First-principles data

Ge1 La1 S3(10-2) slab (P21/c) by HSE06, as a correction to r²SCAN+rVV10 (remark: about 0.9 eV more on a face of like energy) => HSE06 ionization potential of the most stable surface 5.49 eV, depth of the HSE06 conduction band minimum below the vacuum level 2.64 eV
Br1 Lu1 O3 Ti1 (C2/m) by HSE => computed smallest direct gap 4.24 eV, D_calc 6.35 g/cm^3, E_compound − E_competing phases 4 meV per atom